Calculated properties

compound; symmetry; system; theory; work function [eV]
hexagonal PtLi(11-20) slab; P-6m2, #187; film thickness 5.5 Å; LDA; 4.1